Computed values

PBE0-D3(BJ) run on gas-phase reaction SeH(tBu) → SeH2 + Me2C=CH2 (remark: not checked against measurements) finished: reaction enthalpy at 298 K = 84.2 kJ/mol, reaction entropy at 298 K and 1 bar = 159 J/(mol K)
RPBE + transition-state theory with r2SCAN vibrations run on PtAl (P2_13), exactly stoichiometric (remark: the same calculation in r2SCAN missed its lab check on diffusion in compounds; a lower path may exist) finished: Arrhenius activation energy at 300 °C of the net-transport (not tracer) diffusivity of Pt = 3.50 eV, log10 of the net-transport (not tracer) diffusivity of Pt in cm²/s at 100 °C = -47.1, log10 of the net-transport (not tracer) diffusivity of Pt in cm²/s at 300 °C = -30.6, log10 of the net-transport (not tracer) diffusivity of Pt in cm²/s at 400 °C = -26.1
ωB97X-D3(BJ) run on product-side complex along the gas-phase abstraction path from ZrF4 + SiH3 to ZrF3 + SiH3F, 2S+1 = 2 finished: Zr-F distance (bond that the reaction breaks) = 2.38 Å, Zr-F Mayer bond order (bond that the reaction breaks) = 0.16, Si-F distance (bond that the reaction forms) = 1.66 Å, Si-F Mayer bond order (bond that the reaction forms) = 0.85
r2SCAN+SOC run on LaIrSi3 (I4mm), cell and coordinates from the r²SCAN meta-GGA finished: product ρλ of resistivity and mean free path (constant mean free path, along a) = 21.3 ×10⁻¹⁶ Ω m², product ρλ of resistivity and mean free path (constant mean free path, along c) = 18.9 ×10⁻¹⁶ Ω m², product ρλ of resistivity and mean free path (constant mean free path, from the conductivity's mean over directions) = 20.5 ×10⁻¹⁶ Ω m²
RPBE//rev-vdW-DF2 run on the reaction Mo(acac)2* → Mo(acac)* + acac* on Mo(321), acac: acetylacetonate (remark: this method puts whole depositions too far uphill) finished: reaction energy (each species adsorbed separately) = -1.13 eV
r2SCAN + transition-state theory with r2SCAN vibrations run on dihafnium silicide (I4/mcm), V_Hf–V_Si complex (remark: this method missed its lab check on diffusion in compounds; a lower path may exist) finished: log10 of the defect's own diffusion coefficient in cm²/s at 300 °C (in the basal plane) = -17.7
transition-state theory on r2SCAN+rVV10 run on bare cubic TaN(100), distorted, reaction HfI4 → HfI3* + I*, cell footprint 1.54 nm², gas pressure set to 10 Pa (remark: this method missed its lab check on sticking probabilities; a structure isn't fully relaxed; its electronic state is in doubt; the ideal slab's distortion is peculiar to this cell) finished: log10 of the forward rate per site in s⁻¹, ignoring the reverse reaction (250 °C) = 3.9
PBEsol run on (Ca + F)-doped rutile TiO2 (8-f.u. cell, 1 Ti replaced with Ca, 2 O replaced with F), stress-free P1 phase, most stable arrangement tested, ideal rutile frame with a ≤ b, single-domain state at fixed strain and 0 K (remark: the same calculation in r2SCAN+rVV10 missed its lab check; the cell is polar, so this may be a frozen ferroelectric's response; undoped rutile TiO2 comes out much too soft) finished: permittivity between fields of ±1 MV/cm (along c) = 75.6, polarization induced by 1 MV/cm (along c, in the stiffer sense) = 6.27 μC/cm², energy density stored at 1 MV/cm (along c, in the stiffer sense) = 3.07 J/cm³, polarization induced by 1 MV/cm (along c, in the softer sense) = 6.94 μC/cm², energy density stored at 1 MV/cm (along c, in the softer sense) = 3.53 J/cm³